First-principles data

According to r2SCAN+SOC, Ta<sub>4</sub>Au in Fmmm (-3% biaxial strain in the (010) plane) has a density of states within about 0.2 eV of the Fermi level of 0.868 states/eV per atom.
At the r2SCAN level, Cu<sub>8</sub>Al in I4/mmm shows a density of states within about 0.2 eV of the Fermi level of 0.297 states/eV per atom.
According to PBEsol, BiTe in Fm-3m (on the lattice of InTe) has a density of states within about 0.2 eV of the Fermi level of 0.659 states/eV per atom and a mean Fermi velocity of 13.74 10⁵ m/s.
According to HSE06, V6Mo in R-3 (+3% biaxial strain in the (0001) plane) has a density of states within about 0.2 eV of the Fermi level of 0.912 states/eV per atom, an energy relative to the unstrained cell of -4.555 meV/atom and a mean in-plane stress, positive in tension of -0.592 GPa.
According to HSE06, GaSn in P-6m2 (remark: doubtful: it relaxed to a cell whose proportions differ from the given one's by over 8%) has a density of states within about 0.2 eV of the Fermi level of 0.395 states/eV per atom and a mean Fermi velocity of 13.71 10⁵ m/s.
According to PBEsol, La<sub>3</sub>SeS<sub>2</sub> in P-3m1 has a density of states within about 0.2 eV of the Fermi level of 0.586 states/eV per atom, a shear modulus (Hill average) of 40.64 GPa, a Young's modulus (Hill average) of 105.2 GPa, an elastic constant C11 of 137.6 GPa, an elastic constant C12 of 47.08 GPa and an elastic constant C13 of 70.65 GPa.
At the HSE06 level, CaCuO2 in P4/mmm (+1.5% uniaxial strain along [110]) shows a density of states within about 0.2 eV of the Fermi level of 0.141 states/eV per atom, an energy relative to the unstrained cell of 2.757 meV/atom and a uniaxial stress, positive in tension of 5.012 GPa.
At the PBEsol+SOC level, HfAu<sub>4</sub>Al in Cmmm shows a density of states within about 0.2 eV of the Fermi level of 0.147 states/eV per atom.